{"compound": "solid Nd(C5H4SiMe3)3 (C5H4SiMe3 has SMILES C[Si](C)(C)c1cc[cH-]c1)", "system": "crystal type: molecular, space group: Pbca, formula units per cell: 8", "method": "rev-vdW-DF2", "ρ [g/cm^3]": 1.413, "min(a, b, c) [Å]": 8.255, "intermediate unit cell dimension [Å]": 21.868, "longest lattice parameter [Å]": 28.955}
{"compound": "ZrO2:Ga (Pca2₁, 12.5% cation-site substitution, 3.12% of O sites vacant for charge balance)", "system": "(111) thin film under 0% biaxial strain, one quasirandom Zr28Ga4O62 supercell", "method": "r²SCAN+rVV10", "remark": "the polar phase is strongly distorted", "mass density [g/cm^3]": 5.889, "effective polar-mode frequency [cm⁻¹]": 253}
{"compound": "Ta", "space_group": "Im-3m", "system": "randomly placed In atoms on Ta sites, 12.0 per 100 lattice sites", "method": "DFT-PBEsol", "ρ [g/cm^3]": 16.0, "ΔV/V_0 vs. the defect-free crystal with equal site count (uncertainty ≥ 0.5 percentage points) [%]": 2.3}
{"compound": "(Mg, Zr)-codoped wurtzite AlN (25% and 25% of cation sites, respectively) with alternating doped and undoped basal planes", "system": "Al24Mg12Zr12N48 supercell, zero stress", "method": "r²SCAN+rVV10", "mass density [g/cm^3]": 3.843, "effective polar phonon frequency (⊥ c) [cm⁻¹]": 558, "effective IR-active phonon frequency for E ∥ c [cm⁻¹]": 494}
{"compound": "amorphous Ru50Mo50", "system": "melt-quenched", "method": "DFT-PBEsol", "remark": "a learned potential made the glass", "mass density [g/cm^3]": 11.2}
{"compound": "solid Li(hmds)(C5H13NO) (C5H13NO has SMILES COCCN(C)C)", "system": "crystalline molecular solid, P21/c, 4 formula units per primitive unit cell, crystallographic disorder removed in the model", "method": "rev-vdW-DF2", "ρ [g/cm^3]": 0.994, "lattice parameter along the unique axis [Å]": 12.757}